Simulation summary

When Si-terminated A15-structured Mo3Si (110) with a TiN (001) overlayer is calculated with r2SCAN+rVV10, the work of separation is 1.66 J/m², the work of adhesion (at most twice the metal's surface energy) is 1.66 J/m², the contact angle is 94 degrees and the spacing is 2.05 Å.
We ran r2SCAN with HSE06 band edges on the ZnO (0001)/ScGe interface (remark: this method failed its lab check) and found that its electron barrier is -0.27 eV and its hole barrier is 2.77 eV.
When the cubic TaN (100)/LiTaO3 (11-20) interface is calculated with r2SCAN+rVV10 (remark: this method failed a lab check: work of separation), the work of separation is 2.05 J/m².
When TiC (100) on In4Sn3O12 (01-1) is calculated with r2SCAN+rVV10 with HSE06 band edges (remark: this method failed a lab check: a barrier's change between two metals on one substrate), the electron barrier is -0.42 eV and the hole barrier is 3.20 eV.
We ran r2SCAN meta-GGA on crystalline Au on amorphous HfO2 (remark: a learned potential made the glass) and found that its work function of the parted electrode is 5.281 eV and its unrelaxed work of separation is 0.471 J/m².
When the AlNbO4 (001)/CuInO2 (11-20) interface is calculated with r2SCAN+rVV10, the work of separation is 0.75 J/m², the shortest distance across is 1.88 Å and the interface dipole is -0.04 eV.
We ran r2SCAN meta-GGA on the Si (001)/IrSi interface, with interfacial Zr and found that its interface energy is 0.88 J/m².
We ran r2SCAN+rVV10 on N-terminated TaN (0001) (tungsten carbide type) with a Fe (110) overlayer and found that its work of separation is 4.89 J/m², its work of adhesion (at most twice the metal's surface energy) is 4.89 J/m², its contact angle is 44 degrees and its spacing is 1.53 Å.